We ran r²SCAN+rVV10 on Bi₄As₃ (R3̄m) and found that its permittivity at 633 nm (ε1) is -38 and its permittivity at 633 nm (ε2) is 22.
When Ra2YOsO6 (Fm-3m) is calculated with r2SCAN, the field gradient's asymmetry (O) is 0.03, the quadrupole coupling size (O) is 3.51 MHz and the highest NQR line (O) is 1.05 MHz.
When Li5InSe4 (Pmmn) is calculated with r2SCAN, the volume is 22 Å³ per atom.
When C12H16Cl2N2Si (P-1) is calculated with r²SCAN+rVV10, the energy above hull is 190 meV/atom, the cohesive energy is 4.64 eV/atom and the density is 1.48 g/cm³.
When Fe₃TiV₂(PO₄)₆ (P1) is calculated with r²SCAN+U, the elastic constant (C44) is 55.8 GPa, the elastic constant (C55) is 49.3 GPa, the elastic constant (C66) is 56.3 GPa, the elastic constant (C14) is 9.0 GPa, the elastic constant (C15) is -3.0 GPa and the elastic constant (C16) is -1.8 GPa.
When Y2CuAg3 (P4mm) is calculated with r2SCAN, the resistivity times mean free path along worst axis is 26.0 ×10⁻¹⁶ Ω m².
When GaH₂(BH₄) (C2/c) is calculated with r²SCAN+rVV10, the shear modulus is 6.0 GPa, the Young's modulus is 15.0 GPa, the Poisson ratio is 0.25, the density is 1.84 g/cm³, the hydrostatic bulk modulus is 8.8 GPa and the universal anisotropy index is 0.89.
We ran r²SCAN+rVV10 on K2Al2Si3S10 (Fdd2) and found that its volume is 25 Å³ per atom.